CF3C(O)CC(O)O adsorbed on Cu(111) by rev-vdW-DF2 -> shortest O-Cu distance (adsorbate O, surface Cu) 2.00 Å, shortest C-Cu distance (adsorbate C, surface Cu) 1.99 Å, longest O-C bond length in the adsorbate 1.37 Å, longest intra-adsorbate C-C bond length 1.54 Å, longest C-F bond length in the adsorbate 1.36 Å